First-principles data

Compound	Space group	Case	Theory	Result
B8 BaO	-	-3% biaxial (10-10) strain at constant perpendicular cell length	DFT-HSE06	mean nearest-neighbour distance 2.667 Å; smallest first-neighbour distance of barium 2.667 Å; longest Ba–neighbour distance in the first coordination sphere 2.704 Å
Ga5Al2P3Sb4	R3m	+3% biaxial (0001) strain at constant perpendicular cell length	DFT-r2SCAN	mean nearest-neighbour distance 2.517 Å; smallest first-neighbour distance of antimony 2.635 Å; longest Sb–neighbour distance in the first coordination sphere 2.681 Å
Au2InO4	I4_1/a	keeping the Cu2InO4 lattice	DFT-r2SCAN	mean nearest-neighbour distance 2.030 Å; Au-site bond length averaged over the 4 nearest neighbours 2.011 Å
Co4PtNi4	I4/mmm	uniaxial [100] strain of +2.4%, laterally clamped	DFT-r2SCAN	mean nearest-neighbour distance 2.443 Å; smallest first-neighbour distance of nickel 2.447 Å; longest Ni–neighbour distance in the first coordination sphere 2.662 Å
Ga4SbAs3	Cm	uniaxial [001] strain of +3%, laterally clamped	DFT-r2SCAN	mean nearest-neighbour distance 2.501 Å; smallest first-neighbour distance of gallium 2.476 Å; longest Ga–neighbour distance in the first coordination sphere 2.638 Å
VF3	-	two-dimensional structure	DFT-r2SCAN	mean nearest-neighbour distance 1.949 Å; vertical height h between the lowest and highest atoms 2.054 Å; cell parameter a 5.334 Å; F-site bond length averaged over the 2 nearest neighbours 1.949 Å
NbAs	I4_1md	uniaxial [110] strain of -2.25%, laterally clamped	DFT-r2SCAN	mean nearest-neighbour distance 2.581 Å; smallest first-neighbour distance of arsenic 2.581 Å; longest As–neighbour distance in the first coordination sphere 2.632 Å
BaBi2O4	Fd-3m	on the lattice of BaLu2O4	DFT-r2SCAN	mean nearest-neighbour distance 2.325 Å; Bi-site bond length averaged over the 6 nearest neighbours 2.318 Å
MnFe3	Pmma	+4.5% uniaxial strain along [100], other dimensions held	DFT-PBEsol	mean nearest-neighbour distance 2.405 Å; smallest first-neighbour distance of manganese 2.389 Å; longest Mn–neighbour distance in the first coordination sphere 2.847 Å
ScGe2	Cmcm	-2.4% biaxial strain in the (001) plane, other dimensions held	DFT-r2SCAN	mean nearest-neighbour distance 2.652 Å; smallest first-neighbour distance of scandium 2.754 Å; longest Sc–neighbour distance in the first coordination sphere 3.006 Å
CuScTe2	Pm	keeping the CuAlTe2 lattice	rev-vdW-DF2	mean nearest-neighbour distance 2.720 Å; Sc-site bond length averaged over the 8 nearest neighbours 2.816 Å
BaSrIn2Sb2	P-3m1	keeping the BaSrAg2Sb2 lattice	DFT-r2SCAN	mean nearest-neighbour distance 3.080 Å; In-site bond length averaged over the 3 nearest neighbours 2.987 Å
orthorhombic NiGe	Pnma	applied [010]–[100] shear of +2.25%	DFT-r2SCAN	mean nearest-neighbour distance 2.324 Å; smallest first-neighbour distance of germanium 2.324 Å; longest Ge–neighbour distance in the first coordination sphere 2.487 Å
Mg4La4N4SO3	Cm	+4.5% biaxial (001) strain at constant perpendicular cell length	DFT-HSE06	mean nearest-neighbour distance 2.200 Å; smallest first-neighbour distance of oxygen 2.005 Å; longest O–neighbour distance in the first coordination sphere 2.400 Å
V2TiSi2C5	P3m1	keeping the W2TiSi2C5 lattice	DFT-r2SCAN	mean nearest-neighbour distance 1.945 Å; V-site bond length averaged over the 4 nearest neighbours 1.996 Å
Nb3B2	P4/mbm	uniaxial [110] strain of +3%, laterally clamped	DFT-r2SCAN	mean nearest-neighbour distance 2.249 Å; smallest first-neighbour distance of niobium 2.460 Å; longest Nb–neighbour distance in the first coordination sphere 2.866 Å